Calculated properties

We ran HSE on palladium at the hafnium position (Pd_Hf) in monoclinic HfO₂ (charge +2, spin 1, about C1 symmetry, nucleus: Hf with 7 O at 2.02 to 2.28 Å, 4.11 Å from the atom with the most spin) (remark: hardly checked against measurements for such a metal; the isotropic part lacks core polarization) and found that its ¹⁷⁷Hf principal hyperfine coupling constant (smallest in magnitude) is -8.87 MHz, its principal component of A(¹⁷⁷Hf) with the second-largest magnitude is -9.44 MHz and its ¹⁷⁷Hf HFC principal value A_ii (greatest in magnitude) is -10.1 MHz.